First-principles data

Crystal, System, Functional, Remark, Result
glassy InGaZnO4, "In atom (bonded to 6 O; to 5 O without the defect; 2.61 Å from the defect) at interstitial H (charge -1; as a hydroxyl; nearest metals Ga at 2.4 Å, In at 2.6 Å, Ga at 2.7 Å, Zn at 2.8 Å and In at 3.3 Å)", HSE06 on r2SCAN geometries, "such values missed their lab check, which had only other elements; a learned potential made the glass; it may ionize in a larger cell; metals trap two of the electrons, and in HSE06 such forms are almost never as stable as charge +1", quadrupole coupling C_Q of ¹¹⁵In -184 MHz
amorphous indium zinc oxide with an atomic In:Zn ratio of 5:1, "In atom (bonded to 5 O; 3.23 Å from the defect) at an O vacancy holding two H (charge +2; as one H on metal and a hydroxyl; the missing O was bonded to 3 In; nearest metals In at 2.1 Å, In at 2.1 Å, In at 2.3 Å, In at 3.4 Å and In at 3.6 Å)", LAK on r2SCAN geometries, "such values missed their lab check, which had only other elements; a learned potential made the glass; includes a lasting rearrangement of the glass", quadrupole coupling C_Q of ¹¹⁵In 152 MHz
amorphous indium gallium zinc oxide with an atomic ratio of In:Ga:Zn = 10:1:1, "In atom (bonded to 6 O; 3.82 Å from the defect) at an O vacancy holding two H (charge 0; as two H on metals; the missing O was bonded to 3 In and 1 Zn; nearest metals In at 2.1 Å, In at 2.2 Å, Zn at 2.3 Å, In at 3.1 Å and In at 3.2 Å)", r²SCAN, "such values missed their lab check, which had only other elements; a learned potential made the glass", quadrupole coupling C_Q of ¹¹⁵In -222 MHz; field-gradient asymmetry η 0.86
amorphous indium gallium zinc oxide with an atomic ratio of In:Ga:Zn = 4:1:1, "In atom (bonded to 5 O; 3.51 Å from the defect) at an O vacancy (charge 0; the missing O was bonded to 2 In, 1 Ga and 1 Zn; nearest metals Ga at 1.3 Å, In at 2.0 Å, In at 2.4 Å, Zn at 2.5 Å and In at 3.5 Å)", HSE06 on r2SCAN geometries, "such values missed their lab check, which had only other elements; a learned potential made the glass", quadrupole coupling C_Q of ¹¹⁵In -201 MHz
amorphous indium gallium zinc oxide with an atomic ratio of In:Ga:Zn = 5:1:6, "In atom (bonded to 5 O; 2.68 Å from the defect) at interstitial H (charge +1; as a hydroxyl; nearest metals Zn at 2.5 Å, Zn at 2.6 Å, In at 2.7 Å, In at 3.0 Å and Zn at 3.3 Å)", LAK on r2SCAN geometries, "such values missed their lab check, which had only other elements; a learned potential made the glass", quadrupole coupling C_Q of ¹¹⁵In 312 MHz
amorphous indium gallium zinc oxide with an atomic ratio of In:Ga:Zn = 3:1:1, "In atom (bonded to 6 O at 2.13 to 2.20 Å), quenched, defect-free, sample ID 1", r²SCAN, "such values missed their lab check, which had only other elements; a learned potential made the glass; the sign means little, as η is near 1", quadrupole coupling C_Q of ¹¹⁵In -125 MHz; field-gradient asymmetry η 0.94
glassy In2O3, "In atom (bonded to 6 O at 2.09 to 2.31 Å), quenched, defect-free, sample ID 3", LAK on r2SCAN geometries, "such values missed their lab check, which had only other elements; a learned potential made the glass", quadrupole coupling C_Q of ¹¹⁵In 140 MHz
amorphous indium gallium zinc oxide with an atomic ratio of In:Ga:Zn = 5:1:3, "In atom (with a share of the trapped electrons; neighbours O at 2.09, 2.12 and 2.24 Å; nearest metal In at 2.98 Å; 1.62 Å from the defect) at an O vacancy (charge 0; the missing O was bonded to 2 In, 1 Ga and 1 Zn; nearest metals In at 1.6 Å, In at 2.0 Å, Zn at 2.5 Å, Ga at 2.8 Å and Zn at 3.6 Å)", LAK on r2SCAN geometries, "such values missed their lab check, which had only other elements; a learned potential made the glass", quadrupole coupling C_Q of ¹¹⁵In 238 MHz; field-gradient asymmetry η 0.81
amorphous In-Ga-Zn oxide (In:Ga:Zn = 2:1:2), "In atom (bonded to 5 O; 2.60 Å from the defect) at interstitial H (charge +1; as a hydroxyl; nearest metals In at 2.6 Å, Zn at 2.7 Å, In at 2.7 Å, In at 2.7 Å and In at 2.8 Å)", r²SCAN, "such values missed their lab check, which had only other elements; a learned potential made the glass", quadrupole coupling C_Q of ¹¹⁵In -155 MHz; field-gradient asymmetry η 0.58
amorphous In-Ga-Zn oxide (In:Ga:Zn = 2:2:1), "In atom (bonded to 5 O; 2.66 Å from the defect) at interstitial H (charge -1; as a hydroxyl; nearest metals Zn at 2.5 Å, Ga at 2.5 Å, In at 2.7 Å, Ga at 2.8 Å and Ga at 2.8 Å)", HSE06 on r2SCAN geometries, "such values missed their lab check, which had only other elements; a learned potential made the glass; metals trap two of the electrons, and in HSE06 such forms are almost never as stable as charge +1", quadrupole coupling C_Q of ¹¹⁵In 277 MHz
amorphous In-Zn oxide (In:Zn = 1:1), "In atom (bonded to 6 O; 3.15 Å from the defect) at interstitial H (charge +1; as a hydroxyl; nearest metals In at 2.5 Å, In at 2.6 Å, In at 2.9 Å, In at 3.2 Å and Zn at 3.2 Å)", HSE06 on r2SCAN geometries, "such values missed their lab check, which had only other elements; a learned potential made the glass; includes a lasting rearrangement of the glass", quadrupole coupling C_Q of ¹¹⁵In 246 MHz
amorphous indium zinc oxide with an atomic In:Zn ratio of 1:3, "In atom (bonded to 6 O; 3.66 Å from the defect) at interstitial H (charge -1; as H on metal; nearest metals Zn at 1.7 Å, Zn at 1.7 Å, Zn at 2.9 Å, In at 2.9 Å and Zn at 3.1 Å)", LAK on r2SCAN geometries, "such values missed their lab check, which had only other elements; a learned potential made the glass; usually not the lowest form at this charge", quadrupole coupling C_Q of ¹¹⁵In 105 MHz
amorphous In-Ga oxide (In:Ga = 1:2), "In atom (bonded to 5 O at 2.07 to 2.21 Å), defect-free, quenched sample 2", r²SCAN, "such values missed their lab check, which had only other elements; a learned potential made the glass", quadrupole coupling C_Q of ¹¹⁵In -186 MHz; field-gradient asymmetry η 0.86
amorphous In-Ga-Zn oxide (In:Ga:Zn = 3:1:2), "In atom (bonded to 5 O; 3.55 Å from the defect) at interstitial H (charge -1; as H on metal; nearest metals In at 1.7 Å, Ga at 2.9 Å, In at 3.0 Å, In at 3.4 Å and In at 3.4 Å)", HSE06 on r2SCAN geometries, "such values missed their lab check, which had only other elements; a learned potential made the glass; usually not the lowest form at this charge", quadrupole coupling C_Q of ¹¹⁵In 136 MHz
amorphous In-Ga-Zn oxide (In:Ga:Zn = 3:2:1), "In atom (bonded to 5 O; 3.51 Å from the defect) at an O vacancy holding two H (charge +2; as one H on metal and a hydroxyl; the missing O was bonded to 2 In, 1 Ga and 1 Zn; nearest metals Ga at 1.9 Å, Zn at 2.4 Å, In at 2.7 Å, In at 3.0 Å and In at 3.7 Å)", LAK on r2SCAN geometries, "such values missed their lab check, which had only other elements; a learned potential made the glass", quadrupole coupling C_Q of ¹¹⁵In 198 MHz
amorphous indium gallium zinc oxide with an atomic ratio of In:Ga:Zn = 1:3:2, "In atom (neighbours O at 2.06, 2.12, 2.15 and 2.17 Å; H at 1.82 Å; nearest metal Zn at 2.95 Å; 1.82 Å from the defect) at interstitial H (charge -1; as H on metal; nearest metals In at 1.8 Å, Ga at 2.7 Å, Ga at 2.7 Å, Zn at 2.8 Å and Zn at 2.9 Å)", HSE06 on r2SCAN geometries, "such values missed their lab check, which had only other elements; a learned potential made the glass; usually not the lowest form at this charge", quadrupole coupling C_Q of ¹¹⁵In -268 MHz; field-gradient asymmetry η 0.39
amorphous indium gallium zinc oxide with an atomic ratio of In:Ga:Zn = 4:2:3, "In atom (bonded to 5 O; 3.83 Å from the defect) at an O vacancy holding one H (charge +1; as H on metal; the missing O was bonded to 1 In, 1 Ga and 1 Zn; nearest metals Ga at 1.8 Å, In at 2.1 Å, Zn at 2.4 Å, In at 3.2 Å and Zn at 3.3 Å)", HSE06 on r2SCAN geometries, "such values missed their lab check, which had only other elements; a learned potential made the glass", quadrupole coupling C_Q of ¹¹⁵In 224 MHz
amorphous indium gallium zinc oxide with an atomic ratio of In:Ga:Zn = 2:1:1, "In atom (with a share of the trapped electrons; neighbours O at 2.07, 2.17 and 2.18 Å; nearest metal In at 2.97 Å; 4.15 Å from the defect) at interstitial H (charge -1; as a hydroxyl; nearest metals Zn at 2.4 Å, Zn at 2.5 Å, In at 2.6 Å, In at 2.8 Å and In at 3.0 Å)", r²SCAN, "such values missed their lab check, which had only other elements; a learned potential made the glass; metals trap two of the electrons, and in HSE06 such forms are almost never as stable as charge +1", quadrupole coupling C_Q of ¹¹⁵In 292 MHz; field-gradient asymmetry η 0.81
amorphous indium gallium zinc oxide with an atomic ratio of In:Ga:Zn = 2:3:1, "In atom (with a share of the trapped electrons; neighbours O at 2.11, 2.16 and 2.21 Å; nearest metal Ga at 2.68 Å; 3.5 Å from the defect) at interstitial H (charge -1; as a hydroxyl; nearest metals Ga at 2.4 Å, In at 2.6 Å, Ga at 2.6 Å, In at 3.0 Å and Zn at 3.1 Å)", LAK on r2SCAN geometries, "such values missed their lab check, which had only other elements; a learned potential made the glass; metals trap two of the electrons, and in HSE06 such forms are almost never as stable as charge +1", quadrupole coupling C_Q of ¹¹⁵In -352 MHz; field-gradient asymmetry η 0.56